At the r2SCAN+DMFT at 600 K with no U on the anions, paramagnetic, from the conductivity under 0.5 eV level, HfTiN (Cmmm, No. 65) shows a plasma energy of the conductivity under 0.5 eV by DMFT of 4.07 eV.
At the r2SCAN+rVV10 level, SnGeO4 (Cmmm, No. 65) shows a density-of-states mass of the electrons of 0.23 mₑ, a density-of-states mass of the holes of 1.43 mₑ, an electrons' least distance to the next band, among the states near their edge of 4.49 eV, an electron mass in the lightest direction of 0.20 mₑ, an electron mass in the heaviest direction of 0.27 mₑ and a distance from the electrons' edge to the other spin's of 0.00 eV.
At the r2SCAN+rVV10, from the optical spectrum level, Cu5As (Cmmm, No. 65) shows a plasma energy of the free electrons of 6.86 eV.
At the DD-r2SCANH with spin-orbit coupling level, Sr3Al2As4 (C2/c) shows an excess of the least direct gap over the band gap by DD-r2SCANH of 0.00 eV.
According to DFT-r2SCAN, Mg3ZnO4 (I4/mmm, No. 139) has a magnetic moment of 0.00 μB per atom.
According to Eliashberg theory (on r2SCAN's linear response, with PBEsol's spin-orbit correction), In5Te6 (R-3m, No. 166) (spin-orbit: if heavy) has a coherence length without defects in r2SCAN, with any correction for spin-orbit coupling of 254 nm, a spread of the superconducting gap over the Fermi surface in r2SCAN, with any correction for spin-orbit coupling of 31 % and a product of λ and the phonons' mean square energy in r2SCAN, with any correction for spin-orbit coupling of 52 meV².
According to DFT-r2SCAN, Au3Si (I4/mmm) has a density of 15.11 g/cm³, an energy above competing phases of 239 meV/atom, a cohesive energy of 3.49 eV/atom and a states at Fermi level of 0.22 per eV per atom.
At the r2SCAN+rVV10 level, a (110)-oriented surface of GaSnBi (I4mm, No. 107) shows a work function of 4.04 eV.
At the DFT-HSE06 level, CuZn2InSe4 (I-42m) shows a calculated band gap of 1.43 eV.
At the DFT-r2SCAN level, a (110)-oriented surface of USn3 (Pm-3m, No. 221) shows a surface energy of 0.73 J/m².
According to r2SCAN+rVV10, delafossite silver indium oxide has a magnetic moment of 0.00 μB per atom.
At the ensemble Monte Carlo (on r2SCAN's valleys corrected by HSE06) level, ZnIn2SnO6 (R3) shows a fall of the electrons' velocity between the field of its maximum and twice that field of 31 %, a maximum drift velocity of electrons of 2.76 10⁷ cm/s, a field at which electrons reach 90% of their maximum velocity of 220 kV/cm, an electron mobility along the field by Monte Carlo of 310 cm²/(V s), a field at the electrons' peak velocity of 290 kV/cm and a mean energy of electrons at 300 kV/cm of 1.063 eV.
At the DFT-r2SCAN level, a (40-1)-oriented surface of Fe8Co2Ga (C2/m, No. 12) shows a surface energy of 2.46 J/m².
At the DFT-HSE06 level, Rb2MnF5 (P4/mmm, No. 123) shows a birefringence at 193 nm on HSE06's bands of 0.095 and a refractive index at 193 nm on HSE06's bands of 1.69.
According to Boltzmann equation in r2SCAN, GaAl2N3 (Cmc2_1, No. 36) (temperature: 300) has a mean lattice thermal conductivity at 300 K by the Boltzmann equation in r2SCAN of 111.78 W/(m K), a lattice thermal conductivity in r2SCAN at 300 K in the worst direction of 103.86 W/(m K), a ratio of the lattice thermal conductivity in r2SCAN at 300 K in the best direction to that in the worst of 1.14, a mean width of the phonons, as a share of their frequency, in r2SCAN at 300 K of 0.3 % and a share of the lattice thermal conductivity that is tunnelling between modes at 300 K by the Boltzmann equation in r2SCAN of 0.17 %.
According to AMSET (on r2SCAN's bands), diantimony trisulfide (Sb2S3) (P2_1/c, No. 14) has a mobility of electrons in the photodiode of 20.6 cm²/(V s) and a mobility of holes in the photodiode of 18.5 cm²/(V s).